Computed values

With LAK on r2SCAN geometries, we obtain for a Ga atom (bonded to 4 O; 3.24 Å from the defect) at an O vacancy holding two H (charge 0; as two H on metals; the missing O was bonded to 1 In, 1 Ga and 1 Zn; nearest metals Ga at 1.7 Å, Zn at 1.8 Å, In at 2.7 Å, Zn at 2.8 Å and In at 3.5 Å) in amorphous InGaZnO4 of low density (5.24 g/cm³) (remark: such values missed their lab check; a learned potential made the glass; the sign means little, as η is near 1) a C_Q(⁷¹Ga) of -11.5 MHz.